Relaxed structures from a DFT study of these cases:
- the Mn-S pair (Mn on Cu's site and S on Cu's site) in Cu (Fm-3m); 108-site supercell
- Mn on Cu's site in Cu (Fm-3m); 108-site supercell
- S on Cu's site in Cu (Fm-3m); 108-site supercell

They can include metastable forms, forms that only their symmetry keeps from distorting, and reference structures, such as a clean host or a free molecule. Many lattices were held, and may come from another functional. Learned potentials proposed many of the starting structures, and made any amorphous part.

A supercell with Mn in place of Cu and S in place of Cu (106 Cu, 1 Mn and 1 S atoms, net moment 4.4 μB), relaxed in r2SCAN:
108
Lattice="0 0 10.7158 10.7158 0 0 0 10.7158 0" pbc="T T T"
Cu 0.014 0.028 0
Cu 3.579 0.009 0
Cu 1.796 1.794 0
Cu 5.348 1.796 0
Cu 8.953 1.828 0
Cu 0.021 3.582 0
Cu 3.568 3.575 0
Cu 7.134 3.564 0
Cu 5.35 5.348 0
Cu 8.926 5.33 0
Cu 1.793 5.351 0
Cu 0.028 7.116 0
Cu 3.562 7.123 0
Cu 7.116 7.13 0
Cu 1.814 8.934 0
Cu 5.316 8.907 0
S 8.931 8.929 0
Mn 7.165 10.694 0
Cu 1.789 0.007 1.788
Cu 0.014 1.8 1.797
Cu 3.573 1.791 1.791
Cu 7.145 1.803 1.81
Cu 1.794 3.575 1.791
Cu 5.353 3.571 1.791
Cu 8.934 3.578 1.802
Cu 0.005 5.356 1.79
Cu 3.569 5.35 1.791
Cu 7.137 5.355 1.788
Cu 1.788 7.139 1.79
Cu 5.344 7.13 1.797
Cu 8.928 7.117 1.816
Cu 0.027 8.932 1.816
Cu 3.566 8.926 1.802
Cu 5.341 10.714 1.81
Cu 8.959 0.043 1.869
Cu 7.1 8.901 1.869
Cu 0.022 0.009 3.593
Cu 3.563 0.007 3.582
Cu 7.138 0.006 3.584
Cu 1.795 1.796 3.576
Cu 5.351 1.793 3.579
Cu 8.937 1.811 3.598
Cu 0.012 3.579 3.577
Cu 3.571 3.573 3.576
Cu 7.137 3.581 3.582
Cu 5.348 5.349 3.576
Cu 8.932 5.349 3.58
Cu 1.789 5.355 3.575
Cu 0.006 7.138 3.575
Cu 3.565 7.132 3.577
Cu 7.135 7.122 3.593
Cu 1.795 8.928 3.58
Cu 5.333 8.923 3.598
Cu 8.936 8.924 3.612
Cu 1.797 0.009 5.358
Cu 5.348 0.008 5.358
Cu 8.933 0.016 5.358
Cu 0.016 1.801 5.358
Cu 3.571 1.796 5.358
Cu 7.136 1.796 5.358
Cu 1.795 3.577 5.358
Cu 5.347 3.572 5.358
Cu 8.934 3.584 5.358
Cu 3.567 5.348 5.358
Cu 7.135 5.347 5.358
Cu 0.009 5.356 5.358
Cu 1.788 7.134 5.358
Cu 5.343 7.128 5.358
Cu 8.933 7.124 5.358
Cu 0.02 8.926 5.358
Cu 3.56 8.926 5.358
Cu 7.128 8.926 5.358
Cu 0.022 0.009 7.122
Cu 3.563 0.007 7.134
Cu 7.138 0.006 7.131
Cu 1.795 1.796 7.139
Cu 5.351 1.793 7.137
Cu 8.937 1.811 7.118
Cu 0.012 3.579 7.139
Cu 3.571 3.573 7.14
Cu 7.137 3.581 7.134
Cu 5.348 5.349 7.139
Cu 8.932 5.349 7.135
Cu 1.789 5.355 7.141
Cu 0.006 7.138 7.141
Cu 3.565 7.132 7.139
Cu 7.135 7.122 7.122
Cu 1.795 8.928 7.135
Cu 5.333 8.923 7.118
Cu 8.936 8.924 7.103
Cu 8.959 0.043 8.847
Cu 7.1 8.901 8.847
Cu 1.789 0.007 8.928
Cu 0.014 1.8 8.919
Cu 3.573 1.791 8.924
Cu 7.145 1.803 8.906
Cu 1.794 3.575 8.925
Cu 5.353 3.571 8.924
Cu 8.934 3.578 8.914
Cu 0.005 5.356 8.926
Cu 3.569 5.35 8.925
Cu 7.137 5.355 8.928
Cu 1.788 7.139 8.926
Cu 5.344 7.13 8.919
Cu 8.928 7.117 8.9
Cu 0.027 8.932 8.9
Cu 3.566 8.926 8.914
Cu 5.341 10.714 8.906

A supercell with Mn in place of Cu and S in place of Cu (106 Cu, 1 Mn and 1 S atoms, net moment 4.7 μB), relaxed in r2SCAN:
108
Lattice="0 0 10.7158 10.7158 0 0 0 10.7158 0" pbc="T T T"
S 3.574 0 0
Mn 7.171 0 0
Cu 10.685 0 0
Cu 1.76 1.814 0
Cu 5.361 1.837 0
Cu 8.953 1.821 0
Cu 0.001 3.592 0
Cu 3.564 3.609 0
Cu 7.154 3.578 0
Cu 1.775 5.358 0
Cu 5.371 5.358 0
Cu 8.929 5.358 0
Cu 0.001 7.123 0
Cu 3.564 7.107 0
Cu 7.154 7.138 0
Cu 1.76 8.902 0
Cu 5.361 8.879 0
Cu 8.953 8.895 0
Cu 1.76 0 1.814
Cu 5.361 0 1.837
Cu 8.953 0 1.821
Cu 0.003 1.796 1.796
Cu 3.567 1.82 1.82
Cu 7.146 1.812 1.812
Cu 1.782 3.58 1.794
Cu 5.358 3.585 1.797
Cu 8.934 3.582 1.797
Cu 3.569 5.358 1.802
Cu 7.15 5.358 1.792
Cu 10.713 5.358 1.795
Cu 1.782 7.136 1.794
Cu 5.358 7.131 1.797
Cu 8.934 7.134 1.797
Cu 0.003 8.92 1.796
Cu 3.567 8.896 1.82
Cu 7.146 8.904 1.812
Cu 0.001 0 3.592
Cu 3.564 0 3.609
Cu 7.154 0 3.578
Cu 1.782 1.794 3.58
Cu 5.358 1.797 3.585
Cu 8.934 1.797 3.582
Cu 3.569 3.585 3.585
Cu 7.149 3.585 3.585
Cu 10.714 3.578 3.578
Cu 1.779 5.358 3.579
Cu 5.363 5.358 3.58
Cu 8.933 5.358 3.58
Cu 3.569 7.131 3.585
Cu 7.149 7.131 3.585
Cu 10.714 7.137 3.578
Cu 1.782 8.922 3.58
Cu 5.358 8.919 3.585
Cu 8.934 8.919 3.582
Cu 1.775 0 5.358
Cu 5.371 0 5.358
Cu 8.929 0 5.358
Cu 3.569 1.802 5.358
Cu 7.15 1.792 5.358
Cu 10.713 1.795 5.358
Cu 1.779 3.579 5.358
Cu 5.363 3.58 5.358
Cu 8.933 3.58 5.358
Cu 3.57 5.358 5.358
Cu 7.152 5.358 5.358
Cu 10.711 5.358 5.358
Cu 1.779 7.137 5.358
Cu 5.363 7.135 5.358
Cu 8.933 7.135 5.358
Cu 3.569 8.914 5.358
Cu 7.15 8.923 5.358
Cu 10.713 8.921 5.358
Cu 0.001 0 7.123
Cu 3.564 0 7.107
Cu 7.154 0 7.138
Cu 1.782 1.794 7.136
Cu 5.358 1.797 7.131
Cu 8.934 1.797 7.134
Cu 3.569 3.585 7.131
Cu 7.149 3.585 7.131
Cu 10.714 3.578 7.137
Cu 1.779 5.358 7.137
Cu 5.363 5.358 7.135
Cu 8.933 5.358 7.135
Cu 3.569 7.131 7.131
Cu 7.149 7.131 7.131
Cu 10.714 7.137 7.137
Cu 1.782 8.922 7.136
Cu 5.358 8.919 7.131
Cu 8.934 8.919 7.134
Cu 1.76 0 8.902
Cu 5.361 0 8.879
Cu 8.953 0 8.895
Cu 0.003 1.796 8.92
Cu 3.567 1.82 8.896
Cu 7.146 1.812 8.904
Cu 1.782 3.58 8.922
Cu 5.358 3.585 8.919
Cu 8.934 3.582 8.919
Cu 3.569 5.358 8.914
Cu 7.15 5.358 8.923
Cu 10.713 5.358 8.921
Cu 1.782 7.136 8.922
Cu 5.358 7.131 8.919
Cu 8.934 7.134 8.919
Cu 0.003 8.92 8.92
Cu 3.567 8.896 8.896
Cu 7.146 8.904 8.904

A supercell with Mn in place of Cu and S in place of Cu (106 Cu, 1 Mn and 1 S atoms, net moment 4.4 μB), relaxed in r2SCAN:
108
Lattice="0 0 10.7158 10.7158 0 0 0 10.7158 0" pbc="T T T"
Cu 1.799 1.786 0.013
Cu 5.329 1.811 0.009
Cu 8.951 1.808 0.032
Cu 0.014 3.586 0.01
Cu 3.564 3.59 0.003
Cu 7.139 3.577 0.007
Cu 1.791 5.362 0.003
Cu 5.354 5.366 0.002
Cu 8.93 5.371 0.013
Cu 0.018 7.136 0.003
Cu 3.562 7.134 0.002
Cu 7.138 7.151 0.003
Cu 1.794 8.925 0.002
Cu 5.335 8.907 0.001
Cu 8.955 8.901 0.009
Cu 0.005 10.711 0.007
Cu 3.579 10.71 0.003
Mn 7.138 10.71 0.007
Cu 0.021 1.789 1.792
Cu 3.569 1.792 1.791
Cu 7.129 1.81 1.81
Cu 1.794 3.582 1.788
Cu 5.348 3.588 1.79
Cu 8.933 3.593 1.792
Cu 0.01 5.366 1.788
Cu 3.569 5.365 1.788
Cu 7.136 5.367 1.785
Cu 1.794 7.141 1.788
Cu 5.346 7.139 1.79
Cu 8.936 7.14 1.791
Cu 0.016 8.92 1.79
Cu 3.567 8.918 1.79
Cu 7.137 8.902 1.808
Cu 1.796 10.708 1.785
Cu 5.33 10.709 1.808
Cu 8.954 10.7 1.81
Cu 8.933 1.789 3.544
Cu 1.796 1.788 3.564
Cu 5.344 1.791 3.571
Cu 0.007 3.579 3.564
Cu 3.57 3.581 3.57
Cu 7.138 3.588 3.575
Cu 1.79 5.361 3.57
Cu 5.35 5.363 3.571
Cu 8.932 5.368 3.564
Cu 0.009 7.142 3.57
Cu 3.568 7.14 3.572
Cu 7.137 7.135 3.578
Cu 1.791 8.922 3.571
Cu 5.347 8.919 3.575
Cu 8.935 8.916 3.571
Cu 0.016 10.709 3.575
Cu 3.563 10.709 3.578
Cu 7.137 10.709 3.564
Cu 0.029 1.788 5.324
Cu 3.568 1.789 5.346
Cu 7.117 1.783 5.33
Cu 8.932 3.6 5.324
Cu 8.933 7.14 5.346
Cu 8.927 10.689 5.33
Cu 1.788 3.576 5.351
Cu 5.352 3.579 5.354
Cu 0.004 5.36 5.351
Cu 3.568 5.36 5.353
Cu 7.14 5.362 5.353
Cu 1.788 7.14 5.353
Cu 5.349 7.138 5.353
Cu 0.007 8.924 5.354
Cu 3.566 8.921 5.353
Cu 7.137 8.924 5.354
Cu 1.79 10.712 5.353
Cu 5.352 10.709 5.354
Cu 1.812 1.789 7.142
Cu 5.326 1.79 7.139
S 8.943 1.799 7.104
Cu 0.024 3.596 7.143
Cu 3.568 3.586 7.142
Cu 7.12 3.605 7.137
Cu 1.79 5.362 7.141
Cu 5.348 5.365 7.141
Cu 8.933 5.384 7.142
Cu 0.014 7.14 7.142
Cu 3.566 7.138 7.14
Cu 7.133 7.133 7.134
Cu 1.793 8.92 7.141
Cu 5.341 8.913 7.136
Cu 8.934 8.898 7.139
Cu 0.033 10.692 7.137
Cu 3.561 10.705 7.134
Cu 7.115 10.687 7.148
Cu 3.566 1.792 8.938
Cu 7.121 1.811 8.933
Cu 1.788 3.578 8.934
Cu 5.35 3.585 8.93
Cu 0.006 5.36 8.934
Cu 3.568 5.362 8.93
Cu 7.141 5.364 8.936
Cu 1.79 7.14 8.93
Cu 5.349 7.138 8.928
Cu 8.936 7.138 8.938
Cu 0.013 8.922 8.93
Cu 3.566 8.92 8.928
Cu 7.14 8.904 8.91
Cu 1.792 10.713 8.936
Cu 5.332 10.712 8.91
Cu 8.955 10.693 8.933
Cu 0.033 1.79 8.961
Cu 8.934 3.605 8.961
